Computed values

Compound  Space group  System  Theory  Remark  Result
CrNb  Pm-3m, No. 221  -  PBEsol  -  bulk elastic modulus 222 GPa
Mo₂N  R-3m, No. 166  -  r2SCAN  without LO-TO splitting  maximum zone-center phonon frequency (no LO-TO splitting) 625 cm^-1
AgGaSe2O8  C2/m  -2% biaxial strain in the (001) plane  r2SCAN  doubtful: two programs disagree under PBEsol  calculated minimum direct band gap 2.160 eV
LaAgAs  P6₃/mmc, No. 194  -  PET-MAD-S 1.6 (machine-learned potential)  -  elastic modulus C44 31.71 GPa; ν_VRH 0.327; speed of sound (longitudinal, polycrystalline) 3.758 km s⁻¹; isotropic aggregate VS 1.906 km s⁻¹; elastic Debye temperature θD 220.5 K